## tetragonal CaLa$_{2}$Ga$_{3}$ (#123)
sX-LDA results
theoretical bandgap energy: 0.00 eV

## tetragonal Li$_{2}$TlSbO$_{4}$ (#121)
r2SCAN+D4 results
theoretical bandgap energy: 1.98 eV

## AlPS3Se (P1), -0.8% biaxial strain in the (001) plane
HSE06 results
theoretical bandgap energy: 3.00 eV

## orthorhombic MgCd$_{2}$Se$_{2}$Te (#36), same cell size and shape as MgZn$_{2}$Se$_{2}$Te
HSE06 results
theoretical bandgap energy: 1.82 eV

## Rb2ZnO2 (I4/mmm)
PBEsol+D3(BJ) results
theoretical bandgap energy: 1.96 eV

## hexagonal ScInS$_{2}$ (#194), -4.5% biaxial strain parallel to (0001), zero out-of-plane strain
HSE06 results
theoretical bandgap energy: 0.80 eV

## NaYO2 (P63/mmc), +2% uniaxial strain along [11-20], other dimensions held
GGA-PBEsol results
theoretical bandgap energy: 3.77 eV

## rhombohedral Sc$_{2}$Co$_{3}$Ir (#166)
AM05 results
theoretical bandgap energy: 0.00 eV